| Crystal | Space group | System | Theory | Result |
|---|---|---|---|---|
| Fe$_{0.5}$Sn$_{0.5}$Pt$_3$ | Pm-3m | randomly mixed alloy | DFT (r2SCAN) | average Fe–Pt bond length 2.77 Å; average Sn–Pt bond length 2.83 Å |
| CoRuMnSn | Fm-3m | randomly mixed alloy | DFT (r2SCAN) | average Co–Mn bond length 2.62 Å; average Co–Sn bond length 2.62 Å; average Ru–Mn bond length 2.66 Å; average Ru–Sn bond length 2.67 Å |
| Sr$_{0.257}$Ba$_{0.743}$O$_2$ | I4/mmm | randomly mixed alloy | DFT (r2SCAN) | average Sr–O bond length 2.69 Å; average Ba–O bond length 2.77 Å |
| Al$_{0.938}$Mo$_{0.062}$N | P6$_3$mc | randomly mixed alloy | DFT (r2SCAN) | average Al–N bond length 1.89 Å; average Mo–N bond length 2.09 Å |